* PtCu, (11$\bar{2}$0)-oriented film, ≈10-Å-thick layer, film plane {110} in the underlying cubic frame, outermost Cu exchanged for Ag: PBE mean nearest-neighbour distance 2.660 Å, z$_{max}$ − z$_{min}$ of the atomic positions 8.697 Å, nearest-neighbour separation between a substitutional atom and the host film 2.699 Å